First-principles data

- underdense amorphous InGaZnO<sub>4</sub> of density 4.75 g/cm³, Zn atom (bonded to 3 O and 1 H; to 4 O without the defect; 1.94 Å from the defect) at an O vacancy holding one H (charge +1; as H on metal; the missing O was bonded to 1 Ga and 2 Zn; nearest metals Ga at 1.8 Å, Zn at 2.1 Å, Zn at 2.8 Å, In at 3.1 Å and Ga at 3.7 Å): LAK on r2SCAN geometries (remark: such values missed their lab check; a learned potential made the glass) quadrupole coupling C_Q of ⁶⁷Zn 33.2 MHz